Simulation summary

compound; space group; system; functional; result
Zn2TaN3; Cmc21; interstitial N, in equilibrium with the phases into which the crystal would decompose; r2SCAN with HSE06 band edges; "formation energy E_f of the defect with charge +3 for a Fermi level at the top of the valence band 1.40 eV; formation energy E_f of the defect with charge +2 for a Fermi level at the top of the valence band 1.33 eV; formation energy E_f of the defect with charge +1 for a Fermi level at the top of the valence band 1.87 eV; formation energy E_f of the defect with charge 0 for a Fermi level at the top of the valence band 3.25 eV; formation energy E_f of the defect with charge -1 for a Fermi level at the top of the valence band 5.51 eV; formation energy E_f of the defect with charge -2 for a Fermi level at the top of the valence band 9.24 eV"
ordered Ga0.75Al0.25P; I-42m; point defect V_Ga, Wyckoff position 4d (0, 0.5, 0.25), growth conditions most favorable for the defect; r2SCAN with HSE06 band edges; "formation energy E_f of the defect with charge +3 for a Fermi level at the top of the valence band 1.55 eV; formation energy E_f of the defect with charge +2 for a Fermi level at the top of the valence band 2.15 eV; formation energy E_f of the defect with charge +1 for a Fermi level at the top of the valence band 2.49 eV; formation energy E_f of the defect with charge 0 for a Fermi level at the top of the valence band 3.85 eV; formation energy E_f of the defect with charge -1 for a Fermi level at the top of the valence band 4.66 eV; formation energy E_f of the defect with charge -2 for a Fermi level at the top of the valence band 5.48 eV"
TaRu3 intermetallic; R-3m; (01-12) face, outermost layer 2 Ru, subsurface TaRu and 2 Ru; r²SCAN; electron work function 4.67 eV
ordered ZnSe0.2S0.8; I-4m2; point defect V_S, Wyckoff position 4f (0, 0.5, 0.65), growth conditions most favorable for the defect; r2SCAN with HSE06 band edges; "formation energy E_f of the defect with charge +2 for a Fermi level at the top of the valence band -0.89 eV; formation energy E_f of the defect with charge +1 for a Fermi level at the top of the valence band 1.01 eV; formation energy E_f of the defect with charge 0 for a Fermi level at the top of the valence band 2.10 eV; formation energy E_f of the defect with charge -1 for a Fermi level at the top of the valence band 4.76 eV; formation energy E_f of the defect with charge -2 for a Fermi level at the top of the valence band 7.46 eV"